Calculated properties

Task: estimate the B2GP-PLYP-D3(BJ)//ωB97X-D3(BJ) result for the gas-phase ion-pair formation e⁻ + Te(iPr)2 → Te(iPr)⁻ + iPr⁺ + e⁻ (remark: not checked against measurements).
Answer: thermochemical threshold energy at 0 K 7.66 eV

Task: estimate the ωB97M-V//ωB97X-D3(BJ) result for the gas-phase dissociative ionization e⁻ + SiH(OMe)2 → Si(OMe)2⁺ + H + 2 e⁻ (remark: not checked against measurements).
Answer: thermochemical threshold energy at 0 K 10.15 eV

Task: estimate the PBE0-D3(BJ)//ωB97X-D3(BJ) result for the gas-phase dissociative electron attachment e⁻ + Ge(CH2tBu)Cl3 → Ge(CH2tBu)Cl2⁻ + Cl (remark: not checked against measurements).
Answer: thermochemical threshold energy at 0 K 1.18 eV

Task: estimate the B2GP-PLYP-D3(BJ)//ωB97X-D3(BJ) result for the gas-phase dissociative electron attachment e⁻ + SiH2(iPr) → SiH(iPr)⁻ + H (remark: not checked against measurements).
Answer: thermochemical threshold energy at 0 K 2.07 eV

Q: What does PBE0-D3(BJ)//ωB97X-D3(BJ) give for the gas-phase ion-pair formation e⁻ + GeMe3(NHMe) → GeMe3⁻ + NHMe⁺ (rearranged) + e⁻ (remark: not checked against measurements)?
A: The thermochemical threshold energy at 0 K is 8.34 eV.

Task: estimate the CCSD(T)//ωB97X-D3(BJ) result for the gas-phase ion-pair formation e⁻ + nBuSH → nBu⁺ (rearranged) + SH⁻ + e⁻ (parent molecule: 1-butanethiol) (remark: not checked against measurements).
Answer: thermochemical threshold energy at 0 K 8.01 eV

Task: estimate the PBE0-D3(BJ)//ωB97X-D3(BJ) result for H⁻ formation from gaseous SiHBr by electron-induced ion-pair dissociation, leaving SiBr⁺ (remark: not checked against measurements).
Answer: thermochemical threshold energy at 0 K 9.73 eV

Q: What does CCSD(T)//ωB97X-D3(BJ) give for the gas-phase ion-pair formation e⁻ + GeMeF2 → GeF2⁻ + CH3⁺ + e⁻ (remark: not checked against measurements)?
A: The thermochemical threshold energy at 0 K is 10.08 eV.

Q: What does B2GP-PLYP-D3(BJ)//ωB97X-D3(BJ) give for the gas-phase dissociative ionization e⁻ + Sn(OMe)2 → Sn(OMe)⁺ + OCH3 + 2 e⁻ (remark: not checked against measurements)?
A: The thermochemical threshold energy at 0 K is 9.91 eV.

Q: What does r2SCAN-D4//ωB97X-D3(BJ) give for the gas-phase dissociative electron attachment e⁻ + Zr(CH2Ph)Cl3 → ZrCl3⁻ + CH2Ph (remark: not checked against measurements; a ground state's spin is unsure)?
A: The thermochemical threshold energy at 0 K is 1.25 eV.

Task: estimate the r2SCAN-D4//ωB97X-D3(BJ) result for the gas-phase ion-pair formation e⁻ + BMe(NMe3) → B(NMe3)⁺ + CH3⁻ + e⁻ (remark: not checked against measurements).
Answer: thermochemical threshold energy at 0 K 8.86 eV

Q: What does CCSD(T)//ωB97X-D3(BJ) give for the gas-phase dissociative electron attachment e⁻ + HfCl3(OMe) → HfCl3 + OCH3⁻ (remark: not checked against measurements)?
A: The thermochemical threshold energy at 0 K is 3.91 eV.

Q: What does ωB97M-V//ωB97X-D3(BJ) give for the gas-phase dissociative electron attachment e⁻ + GeMe3(SiMe3) → GeMe3⁻ + SiMe3 (remark: not checked against measurements)?
A: The thermochemical threshold energy at 0 K is 2.06 eV.

Task: estimate the ωB97M-V//ωB97X-D3(BJ) result for the gas-phase dissociative ionization e⁻ + LaMe2(OH) → LaMe2⁺ + OH + 2 e⁻ (remark: not checked against measurements).
Answer: thermochemical threshold energy at 0 K 10.51 eV

Q: What does ωB97M-V//ωB97X-D3(BJ) give for the gas-phase dissociative electron attachment e⁻ + Si(NMe2)(OMe)3 → Si(NMe2)(OMe)2⁻ + OCH3 (remark: not checked against measurements)?
A: The thermochemical threshold energy at 0 K is 3.90 eV.

Q: What does PBE0-D3(BJ)//ωB97X-D3(BJ) give for the gas-phase dissociative ionization e⁻ + GaF2(NH2) → GaF2⁺ + NH2 + 2 e⁻ (remark: not checked against measurements)?
A: The thermochemical threshold energy at 0 K is 12.88 eV.

Task: estimate the PBE0-D3(BJ)//ωB97X-D3(BJ) result for H⁻ formation from gaseous SiH₃ by electron-induced ion-pair dissociation, leaving SiH₂⁺ (remark: not checked against measurements).
Answer: thermochemical threshold energy at 0 K 11.38 eV

Q: What does PBE0-D3(BJ)//ωB97X-D3(BJ) give for the gas-phase dissociative ionization e⁻ + InH3(OMe2) → InH2(OMe2) + H⁺ + 2 e⁻ (remark: not checked against measurements)?
A: The thermochemical threshold energy at 0 K is 16.64 eV.

Task: estimate the r2SCAN-D4//ωB97X-D3(BJ) result for the gas-phase ion-pair formation e⁻ + Zn(OMe)2 → Zn(OMe)⁻ + OCH3⁺ (rearranged) + e⁻ (remark: not checked against measurements).
Answer: thermochemical threshold energy at 0 K 9.14 eV

Q: What does B2GP-PLYP-D3(BJ)//ωB97X-D3(BJ) give for the gas-phase dissociative electron attachment e⁻ + BH2Ph → BH2 + Ph⁻ (remark: not checked against measurements)?
A: The thermochemical threshold energy at 0 K is 4.06 eV.

Q: What does CCSD(T)//ωB97X-D3(BJ) give for the gas-phase DI channel e⁻ + CoCl₂(OH₂) → 2e⁻ + CoCl(OH₂)⁺ + Cl (remark: not checked against measurements)?
A: The thermochemical threshold energy at 0 K is 11.32 eV.

Task: estimate the ωB97M-V//ωB97X-D3(BJ) result for the gas-phase ion-pair formation e⁻ + ZnCl2(NHMe2) → ZnCl2⁻ + HNMe2⁺ + e⁻ (remark: not checked against measurements).
Answer: thermochemical threshold energy at 0 K 8.14 eV

Task: estimate the r2SCAN-D4//ωB97X-D3(BJ) result for the GaCl₂⁺ + H₂O + 2e⁻ channel in electron ionization of gas-phase GaCl₂(OH₂) (remark: not checked against measurements).
Answer: thermochemical threshold energy at 0 K 8.90 eV

Task: estimate the r2SCAN-D4//ωB97X-D3(BJ) result for the gas-phase ion-pair formation e⁻ + SnMeCl3 → SnMeCl2⁺ + Cl⁻ + e⁻ (remark: not checked against measurements).
Answer: thermochemical threshold energy at 0 K 8.01 eV